formula & symmetry & method & mean atomic volume [Å^3/atom] \\
\hline
La3Ge & Pm-3m & DFT-LDA & 26.9 \\